- HfSnSe4 (Cm, no. 8): DFT (PBEsol) formation energy -0.61 eV per atom
- Cu3Ga (Pmmm): DFT (PBE) (remark: doubtful: it includes the strain energy of another functional's geometry) formation energy -0.02 eV per atom
- InGa2Al3N6 (P3m1, no. 156): DFT (PBEsol) formation energy -0.90 eV per atom
- In2AlP2Sb (Imm2, no. 44): PET-OMat-S (machine-learned potential) formation energy -0.22 eV per atom
- ordered Hf0.5Ti0.5N (C2/m, no. 12), atomic ordering with C2/m symmetry: TPSS (remark: doubtful: it includes the strain energy of another functional's geometry) formation energy -1.82 eV per atom
- NbHfS4 (P-3m1, no. 164): PBE+D3(BJ) formation energy -1.38 eV per atom
- CaCd2PSb (P3m1, no. 156): DFT (PBE) formation energy -0.49 eV per atom
- GaAlS3 (Pmn21): DFT (PBE) formation energy -0.79 eV per atom